MoTi<sub>4</sub>C<sub>5</sub> (space group I4/m, no. 87) by PET-OMAD-S (machine-learned potential) (remark: without LO-TO splitting) => highest phonon wavenumber at q = 0 (without LO–TO splitting) 656 1/cm
BaSrGe<sub>2</sub>O<sub>6</sub> (space group Fm-3m, no. 225) by rigid-ion Morse (force field) (remark: without LO-TO splitting) => highest phonon wavenumber at q = 0 (without LO–TO splitting) 842 1/cm
Hf<sub>2</sub>ZrS<sub>3</sub>Se<sub>3</sub> (space group P3m1, no. 156) by MACE-MPA-0+D3(BJ) (machine-learned potential) (remark: without LO-TO splitting) => highest phonon wavenumber at q = 0 (without LO–TO splitting) 317 1/cm
Ba<sub>4</sub>N<sub>2</sub>HCl (space group R-3m, no. 166) by r²SCAN+D3(BJ)-ATM (remark: without LO-TO splitting) => highest phonon wavenumber at q = 0 (without LO–TO splitting) 751 1/cm
Li3Ti3Ir3SnSi2 (space group Imm2), +2.25% biaxial strain in the (100) plane by HSE06 (remark: without LO-TO splitting) => highest phonon wavenumber at q = 0 (without LO–TO splitting) 494 1/cm
1T-SnSe<sub>2</sub> by rev-vdW-DF2 (remark: without LO-TO splitting) => highest phonon wavenumber at q = 0 (without LO–TO splitting) 236 1/cm
BaHgAsH (space group P4/nmm), -1.5% biaxial strain in the (001) plane by PBEsol (remark: without LO-TO splitting) => highest phonon wavenumber at q = 0 (without LO–TO splitting) 775 1/cm
Sr<sub>2</sub>OsO<sub>6</sub> (space group P-3, no. 147) by SevenNet-l3i5+D3(BJ) (machine-learned potential) (remark: without LO-TO splitting) => highest phonon wavenumber at q = 0 (without LO–TO splitting) 758 1/cm
Zr<sub>3</sub>TiP<sub>2</sub>S<sub>4</sub> (space group Pm, no. 6) by HSE06+D3(BJ) (remark: without LO-TO splitting) => highest phonon wavenumber at q = 0 (without LO–TO splitting) 426 1/cm
In4GaNAs4 (space group I-4) by HSE06 (remark: without LO-TO splitting) => highest phonon wavenumber at q = 0 (without LO–TO splitting) 489 1/cm
Sc2SnN3 (space group Immm) by PET-OMAD-S (machine-learned potential) (remark: without LO-TO splitting) => highest phonon wavenumber at q = 0 (without LO–TO splitting) 504 1/cm
Ti<sub>3</sub>Zn<sub>2</sub>Ga (space group Cmmm, no. 65) by HSE06 (remark: without LO-TO splitting) => highest phonon wavenumber at q = 0 (without LO–TO splitting) 280 1/cm
ScZnGa5 (space group P4/mmm) by PBEsol (remark: without LO-TO splitting) => highest phonon wavenumber at q = 0 (without LO–TO splitting) 235 1/cm
NbPd2Al (space group P4/mmm), at 8 GPa by HISS (remark: without LO-TO splitting) => highest phonon wavenumber at q = 0 (without LO–TO splitting) 333 1/cm
IrCuAl4 (space group C2/m) by PBEsol (remark: without LO-TO splitting) => highest phonon wavenumber at q = 0 (without LO–TO splitting) 415 1/cm
ZrSnPtSe6 (space group Cm) by rVV10 (remark: without LO-TO splitting) => highest phonon wavenumber at q = 0 (without LO–TO splitting) 251 1/cm
Al<sub>5</sub>N<sub>2</sub>As<sub>3</sub> (space group R3m, no. 160) by PBEsol (remark: without LO-TO splitting) => highest phonon wavenumber at q = 0 (without LO–TO splitting) 668 1/cm
HgGeF<sub>6</sub> (space group R-3, no. 148) by r2SCAN (remark: without LO-TO splitting) => highest phonon wavenumber at q = 0 (without LO–TO splitting) 633 1/cm
SrCd<sub>2</sub>SnSi (space group I4mm, no. 107) by PET-OMAD-S (machine-learned potential) (remark: without LO-TO splitting) => highest phonon wavenumber at q = 0 (without LO–TO splitting) 307 1/cm
TaNbMoP3 (space group Cm) by PET-MAD-S 1.6 (machine-learned potential) (remark: without LO-TO splitting) => highest phonon wavenumber at q = 0 (without LO–TO splitting) 382 1/cm
HgCd<sub>2</sub>SSe<sub>2</sub> (space group P3m1, no. 156) by MACE-MPA-0 (machine-learned potential) (remark: without LO-TO splitting) => highest phonon wavenumber at q = 0 (without LO–TO splitting) 195 1/cm
SrCaZr2N4 (space group P4mm), on the lattice of SrCaTi2N4 by r2SCAN (remark: without LO-TO splitting) => highest phonon wavenumber at q = 0 (without LO–TO splitting) 899 1/cm
MgNb<sub>2</sub>Rh<sub>3</sub> (space group P4/mmm, no. 123) by PBEsol (remark: without LO-TO splitting) => highest phonon wavenumber at q = 0 (without LO–TO splitting) 298 1/cm
Sr2MgAlIn2 (space group Cm) by HSE06 (remark: without LO-TO splitting) => highest phonon wavenumber at q = 0 (without LO–TO splitting) 237 1/cm
C49 HfGe<sub>2</sub>, (001) plane strained biaxially by +1.5%, remaining dimensions unchanged by PBEsol (remark: without LO-TO splitting) => highest phonon wavenumber at q = 0 (without LO–TO splitting) 229 1/cm
CdHgZn<sub>2</sub>S<sub>4</sub> (space group I-4, no. 82), fixed CdHgZn<sub>2</sub>Se<sub>4</sub> cell by r2SCAN (remark: without LO-TO splitting) => highest phonon wavenumber at q = 0 (without LO–TO splitting) 254 1/cm
Cu<sub>2</sub>HgIn<sub>2</sub>Se<sub>5</sub> (space group Cm, no. 8) by r2SCAN (remark: without LO-TO splitting) => highest phonon wavenumber at q = 0 (without LO–TO splitting) 222 1/cm
InSnP (space group F-43m, no. 216) by r2SCAN (remark: doubtful; without LO-TO splitting) => highest phonon wavenumber at q = 0 (without LO–TO splitting) 91 1/cm
CsPdO<sub>6</sub>I (space group P312, no. 149) by HSE06 (remark: without LO-TO splitting) => highest phonon wavenumber at q = 0 (without LO–TO splitting) 698 1/cm
CsRbH2Cl4 (space group I422) by SevenNet-0 (machine-learned potential) (remark: without LO-TO splitting) => highest phonon wavenumber at q = 0 (without LO–TO splitting) 799 1/cm
InB<sub>4</sub>NAs<sub>4</sub> (space group R3m, no. 160) by PET-MAD-S 1.6 (machine-learned potential) (remark: without LO-TO splitting) => highest phonon wavenumber at q = 0 (without LO–TO splitting) 919 1/cm
Mg<sub>3</sub>RhGa<sub>2</sub> (space group Immm, no. 71), -2% [100] uniaxial strain by PBEsol (remark: without LO-TO splitting) => highest phonon wavenumber at q = 0 (without LO–TO splitting) 303 1/cm